Simulation summary

formula & case & theory & remark & core-level Al 2p3/2 binding energy (from the vacuum level of the adsorbate-free surface, calibrated to one measured line) [eV] \\
\hline
F/AlN(0001) at θ = 0.75 F per surface Al & surface Al atom (bonded to 3 N, and to Cl of the adsorbate; 1.8 Å below the adsorbate-free surface's top heavy atom) beside reacted SiCl4 (split into Cl3Si (on F) and Cl (on Al)), surface coverage 1.00 nm⁻² & PBEsol ΔSCF on r2SCAN+rVV10 geometries & its lab check passed, but had no case like this; the slab has an unscreened polarization field; the slab's own field lowers the top's lines by roughly 0.55 eV against the substrate's; its calibration, in a metal, may not carry over; other products may be lower & 80.42 \\
amorphous Al2O3 with 7.2 OH per nm² & surface Al atom (bonded to 5 O; 2.0 Å below the adsorbate-free surface's top heavy atom) beside reacted Ta(NMe2)5 (turned into C10H31N5Ta (with H from the slab, on O)), coverage 0.45 per nm² & PBEsol ΔSCF on r2SCAN+rVV10 geometries & its lab check passed, but had no case like this; one small patch, and a learned potential made the glass; the surface is metastable, as it has a lower form; its calibration, in a metal, may not carry over; other products may be lower & 79.34 \\